With r²SCAN+D3(BJ), we obtain for the C_N defect (6-fold site) in LaTaN2O in #26 (1/16 substitution) a total spin magnetic moment of the cell of 1 Bohr magnetons and a largest on-site spin moment of 0.317 Bohr magnetons.
With PET-MAD-S 1.6 (machine-learned potential), we obtain for Cd4HgS3Se2 in R3m a bulk modulus of 54 GPa.
With r²SCAN, we obtain for the (010) surface plane of Ti3Ir2CuGaAl2 in #38 (6.2 Å thin film) a mean nearest-neighbour (NN) spacing of 2.546 Å, an extent of the slab's atomic coordinates along the surface normal of 4.526 Å and a separation of the closest pair of atoms of 2.480 Å.
Calculations on Sc4Zr2Al2SiC in #139 with LDA yield a theoretical VBM–CBM gap of 0.0 eV.
Calculations on the V_O⁰ defect (next to 2 Bi and 1 In) in InBiO4 in #13 (24 atoms/cell) with HSE06 yield a theoretical largest energy gap near the Fermi level of 1.531 eV and a theoretical occupied-unoccupied gap of 1.531 eV.
With BLYP, we obtain for the (10-10) surface plane of La6RhSn2 in #189 (7.3 Å thin film) (remark: doubtful: it includes the strain energy of another functional's geometry) a surface formation energy of 0.7 J/m2.
With HSE03, we obtain for NiPt3TiSi3 in Cmm2 a density of states within about 0.4 eV of the Fermi energy of 0.394 states/eV per atom.
Calculations on the (010) surface of Au8Ag3Al2 in Cmmm (14.9 Å film) with HSE06 yield a theoretical VBM–CBM gap of 0.0 eV.
Calculations on Ti4Ni5Ag3Al4 in P-43m with r²SCAN+rVV10 yield an E_f of -0.4 eV atom⁻¹.
Calculations on a (11-20)-oriented slab of RbScS2 (approximately 10 Å thick, with Na on the outermost Rb sites) with HSE06 yield a theoretical E_g (direct) of 2.567 eV.
With r²SCAN, we obtain for the (100) surface of LaRuFeP2 in I-4m2 (9.8 Å film) a mean nearest-neighbour (NN) spacing of 2.363 Å, an extent of the slab's atomic coordinates along the surface normal of 8.494 Å and a separation of the closest pair of atoms of 2.141 Å.
Calculations on SrIrZnO5 in #15 with r²SCAN+D3(BJ) yield a density of states within about 0.4 eV of the Fermi energy of 0.223 states/eV per atom, a spin polarisation of the electronic states near the Fermi level of 31.06 % and a largest on-site spin moment of 1.267 Bohr magnetons.
With PBEsol, we obtain for the (100) surface plane of Ba3Al2Sn2 in #71 (9.1 Å thin film) a workfunction of 2.9 eV.
With HSE12s+SOC, we obtain for the (110) surface plane of SnSeTe in #12 (3.8 Å thin film) (remark: doubtful: this k-mesh is coarse for a metal) a CBM depth below vacuum of 4.5 eV.
Calculations on Zr substituting for Ta in TiTaSn4 in I4/mcm (1 in 4) with PBEsol yield a density of states within about 0.4 eV of the Fermi energy of 0.721 states/eV per atom.
With WC, we obtain for Mg2Zn3Al in R-3m a density of states within about 0.4 eV of the Fermi energy of 0.331 states/eV per atom.
Calculations on the (001) surface plane of Sc2InN in #63 (6.7 Å thin film) with HSE12 (remark: doubtful: it includes the strain energy of another functional's geometry) yield a surface formation energy of 1.1 J/m2.
With r²SCAN+D3(BJ)-ATM, we obtain for Ru substituting for Si in beta-MoSi2 in P6222 (1 in 18) a theoretical occupied-unoccupied gap of 0.000 eV.
With SG4, we obtain for Cu3AgIn3Sn in Pmm2 (remark: doubtful) a density of states within about 0.4 eV of the Fermi energy of 0.298 states/eV per atom.
Calculations on the (100) surface plane of LaRuCoB2 in #119 (7.5 Å thin film) with MACE-MPA-0 (machine-learned potential) yield a surface formation energy of 1.8 J/m2.
With HISS, we obtain for the (100) surface plane of TiTa in #65 (9.3 Å thin film) a density of states within about 0.2 eV of the Fermi energy of 1.100 states/eV per atom.
Calculations on BiInNi2O6 in #146 with SCAN+rVV10 (remark: doubtful: the cells may be in different spin or electronic states, so their differences needn't come from the stated change) yield a density of states within about 0.4 eV of the Fermi energy of 0.383 states/eV per atom.
In the lab, PrCu2Si2 (I4/mmm) shows an ordered moment of 2.51 μB (for Pr). With r²SCAN, we obtain for PrCu2Si2 in #139 a density of states within about 0.2 eV of the Fermi energy of 0.624 states/eV per atom, a spin polarisation of the electronic states near the Fermi level of 56.63 % and a largest on-site spin moment of 2.052 Bohr magnetons.
With r²SCAN+SOC, we obtain for Bi substituting for Al (site 1 of 2) in D022 VAl3 in I4/mmm (1 in 27) (remark: doubtful: it includes the strain energy of another functional's geometry) an energy of substitution of 3.6 eV.